DFT results

3C-SiC, vanadium at the carbon position, charge state +3, off-site V (interstitial–vacancy-like), free-carrier scattering neglected, defect concentration 1×10²⁰ cm⁻³; PBEsol (partly with r²SCAN force constants) + T-matrix and Boltzmann transport (remark: the same calculation in r2SCAN missed its lab check on dopants that give free carriers; the defect's scattering is probably a little low; may not be converged in the phonon mesh); lattice thermal conductivity at 300 K with defect scattering from force-constant changes only: 162 W m-1 K-1